First-principles data

crystal & space group & case & theory & computed energy band gap [eV] \\
\hline
Ni₁.₅Mn₁.₅V₂O₈ & No. 64 & randomly substituted solid solution & HSE & 2.93 \\